Calculated properties

According to r2SCAN+rVV10, atomic H adsorbed on amorphous Si3N4 with 4.3 NH2 and 4.3 NH per nm² (coverage of 0.86 nm⁻²) (remark: not checked against measurements; a self-trapped state could be lower; one small patch, and a learned potential made the glass; the surface is metastable, as it has a lower form) has an Ead (negative values indicate attraction to the surface) of -0.40 eV and a ΔE_ads relative to ½ H₂(g) of 1.94 eV.
At the rev-vdW-DF2//r2SCAN+rVV10 level, ZnEt2 adsorbed on diamond(111), with one H on each top C atom (1.14 intact molecules per nm²) (remark: not checked against measurements) shows an Ead (negative values indicate attraction to the surface) of -0.41 eV.
According to rev-vdW-DF2, Ni(iPr-amd)2 adsorbed on Al/Ni-terminated NiAl(110) precovered with 2.4 CH3 per nm² (1.64 nm² cell, iPr-amd: N,N'-diisopropylacetamidinate) (remark: this method missed its lab check on clean surfaces) has an adsorption energy, with more negative values meaning stronger binding of -2.44 eV.
According to r2SCAN+rVV10, GaMe3 adsorbed on GaN(0001), with H on three in four of the top Ga atoms (0.95 intact molecules per nm²) (remark: not checked against measurements; the slab has an unscreened polarization field; at best metastable, as a reacted form is lower in r2SCAN+rVV10; a bond of the surface opens) has an Ead (negative values indicate attraction to the surface) of -1.24 eV.
According to optB88-vdW//rev-vdW-DF2, HCOOH adsorbed on Ir(111) precovered with 2.5 Me-amd per nm² (1.61 nm² cell, Me-amd: N,N'-dimethylacetamidinate) (remark: the same calculation in rev-vdW-DF2 missed its lab check on clean surfaces) has an adsorption energy, with more negative values meaning stronger binding of -0.96 eV.
According to r2SCAN+rVV10, XeF₂ adsorbed on the hydroxylated (010) surface of β-Ga₂O₃ bearing 5.8 terminal OH/nm² and 5.8 bridging OH/nm² (0.73 intact molecules per nm²) (remark: not checked against measurements; at best metastable, as a reacted form is lower in r2SCAN+rVV10) has an Ead (negative values indicate attraction to the surface) of -0.79 eV.
According to RPBE//rev-vdW-DF2, atomic F adsorbate on Si-terminated tetragonal WSi₂(112) with a preadsorbed F density of 12.1 per nm² (1.24 nm² surface supercell) (remark: the same calculation in rev-vdW-DF2 missed its lab check on clean surfaces; the surface itself rearranges; the layer has a lower arrangement that the search missed; the search may have missed a lower arrangement of the layer; may include a further rebuilding of the surface) has an adsorption energy, with more negative values meaning stronger binding of -4.18 eV and a ΔE_ads relative to the clean surface (positive = weaker adsorption) of 1.08 eV.
According to r2SCAN+rVV10, PH₃/α-Al₂O₃(11̄02), hydroxylated (terminal OH: 4.1 nm⁻², bridging OH: 4.1 nm⁻²) (0.82 intact molecules per nm²) (remark: not checked against measurements) has an Ead (negative values indicate attraction to the surface) of -0.95 eV.